Formula & Space group & Method & Vibrational free energy (50 K) [meV/atom] & Vibrational free energy (100 K) [meV/atom] & Vibrational free energy (200 K) [meV/atom] & Vibrational free energy (298 K) [meV/atom] & Vibrational free energy (600 K) [meV/atom] & Vibrational free energy (1000 K) [meV/atom] \\
\hline
Cs$_4$SiTe$_4$ & P-43n & r2SCAN+rVV10 & 14 & 3 & -35 & -84 & -280 & -600 \\
Zr3CN2 & Immm & DFT (r2SCAN) & 64 & 63 & 55 & 40 & -43 & -210 \\
Ba3CaSb2O9 & C2/c & DFT (r2SCAN) & 56 & 53 & 39 & 17 & -88 & -284 \\
SnCrPdO$_6$ & P4$_2$nm & DFT (r2SCAN) & 75 & 74 & 67 & 54 & -21 & -175 \\
YNiSi & Pnma & DFT (r2SCAN) & 35 & 32 & 16 & -10 & -134 & -356 \\
AlTa$_3$P$_6$O$_{24}$ & R3 & DFT (r2SCAN) & 96 & 94 & 87 & 73 & 2 & -144 \\
CdSiAsP & Cc & DFT (r2SCAN) & 42 & 38 & 22 & -5 & -126 & -344 \\
Ba(BrO3)2·H2O & C2/c & DFT (r2SCAN) & 102 & 99 & 85 & 64 & -34 & -216 \\
CuP2O6 & C2/c & DFT (r2SCAN) & 97 & 95 & 87 & 74 & 1 & -146 \\
Al$_9$Sr$_5$ & R-3m & DFT (r2SCAN) & 31 & 28 & 9 & -20 & -152 & -387 \\
VBaN$_2$ & Cmce & DFT (r2SCAN) & 62 & 60 & 47 & 26 & -73 & -260 \\
In$_3$O$_3$N & R-3m & DFT (r2SCAN) & 60 & 58 & 47 & 29 & -65 & -245 \\
ordered CdTe$_{0.75}$Se$_{0.25}$ & Pmm2 & r2SCAN+rVV10 & 17 & 9 & -23 & -66 & -242 & -536 \\
AuYO$_3$ & P2$_1$/m & DFT (r2SCAN) & 63 & 61 & 51 & 33 & -58 & -234 \\
PdMnSr$_2$O$_6$ & R-3 & r2SCAN+U & 56 & 55 & 44 & 25 & -70 & -254 \\
Zn2Si2SbAs3 & C2 & DFT (r2SCAN) & 37 & 34 & 16 & -11 & -137 & -362 \\